DFT results

Within DFT-r2SCAN, Mg2NiTa2O8 [C2/m] is found to have a volume of 11.3 Å³/atom.

Within r2SCAN+rVV10, SiSe (silicon monoselenide) [Pnma] is found to have a volume of 24.5 Å³/atom.

ordered SbTe0.5S2.5 [Cmcm] was studied in HSE06+D3, where its volume equals 28.4 Å³/atom.

AgMn3Cl8 [C2/m] was studied in r2SCAN+rVV10, where its volume equals 22.6 Å³/atom.

Within optB86b-vdW, CaGa [Cmcm] is found to have a volume of 25.2 Å³/atom.

Within r2SCAN+rVV10, Cu2Ga2Te3Se [C2] is found to have a volume of 25.6 Å³/atom.

Ca2Rh3Au [R-3m] was studied in DFT-PBEsol, where its volume equals 17.9 Å³/atom.

Y3Al [P63/mmc] was studied in DFT-r2SCAN, where its volume equals 27.6 Å³/atom.